Simulation summary

the (100) CaLa2Pt2 surface in P4/mbm (11.9 Å film) was studied in MS-B86bl, where its calculated energy band gap equals 0.0 eV.